DFT results

Crystal	Symmetry	Case	Theory	Surface formation energy [J/m2]
(0 1 0)-oriented Zr3AlN surface	No. 63	outermost layer a half-occupied layer of Al, subsurface 2 Zr	DFT (r2SCAN)	2.05
(1 1 0)-oriented epsilon-Cu3Sn surface	No. 63	outermost layer CuSn, subsurface 2 Cu, CuSn and 2 Cu	DFT (r2SCAN)	1.12
AlTi2O5	Cmcm	(001) surface, ending in Ti over O	DFT (r2SCAN)	1.34
(1 0 0)-oriented VAuGa surface	No. 129	outermost layer a half-occupied layer of VAuGa, subsurface VAuGa	DFT (r2SCAN)	1.48
(1 0 0)-oriented Ba2Ir2Ga2B surface	No. 12	outermost layer Ga, subsurface Ir	DFT (r2SCAN)	1.02
(0 1 1)-oriented double perovskite Sr2CoTeO6 surface	-	outermost layer a half-occupied layer of Co, subsurface O	r2SCAN+U	1.12
(1 0 0)-oriented Be2Sn2AsP3 surface	No. 5	outermost layer a half-occupied layer of P, subsurface BeSn	DFT (r2SCAN)	1.05
(0 0 1)-oriented C4H12CaO10 surface	No. 2	outermost layer a half-occupied layer of O, subsurface 2 H	r2SCAN+rVV10	0.43
La2SiO5	C2/c	(001) surface, ending in La over O	DFT (r2SCAN)	0.99
BaFeN2	Cmce	(010) surface, ending in Fe over 2 N	DFT (r2SCAN)	0.77
(0 0 1)-oriented Al2Ge2O7 surface	No. 15	outermost layer Al, subsurface 2 O	DFT (r2SCAN)	1.52
kukharenkoite-(La) (Ba2La(CO3)3F)	-	(0 1 3)-oriented surface, outermost layer F, subsurface 4 O	DFT (r2SCAN)	0.53
(1 0 0)-oriented LiH2PO3 surface	No. 33	outermost layer O, subsurface Li	DFT (r2SCAN)	0.36
BaSc4Si5O17	P21/m	(001) surface, ending in 2 O over Ba (out of BaO2), 2 O, 2 Si, Sc2O2, 2 O, 2 O (out of BaO2) and Si	DFT (r2SCAN)	1.10
AuSc3O6	P-1	(110) surface, ending in O over O and O	DFT (r2SCAN)	0.85
InAl3Sb4	P-43m	(100) surface, ending in half a plane of InAl over 2 Sb	r2SCAN+rVV10	0.95
Ti4CN3	P2/c	(10-1) surface, ending in Ti4CN3 over Ti4CN3	DFT (r2SCAN)	1.56
(0 0 1)-oriented C4H4BrCsN2O3 surface	No. 14	outermost layer H, subsurface O	r2SCAN+rVV10	0.19
(1 0 0)-oriented orthorhombic perovskite KCdF3 surface	-	outermost layer 2 F, subsurface K	DFT (r2SCAN)	0.53
Cr3Ge	Pm-3n	(110) surface, ending in half a plane of Ge over Cr	DFT (r2SCAN)	1.69
(1 0 1)-oriented tetragonal CsAuI3 perovskite surface	-	outermost layer a half-occupied layer of Au, subsurface I	r2SCAN+rVV10	0.26
BiCuPdS3	P212121	(100) surface, ending in Bi over Cu, half a plane of S, Bi, 2 Pd, Cu and 6 S	DFT (r2SCAN)	0.54
In2GeS4	C2/m	(100) surface, ending in half a plane of Ge over S	DFT (r2SCAN)	0.10
(1 1 0)-oriented L12 YPd3 surface	No. 221	outermost layer a half-occupied layer of Pd, subsurface YPd	DFT (r2SCAN)	1.63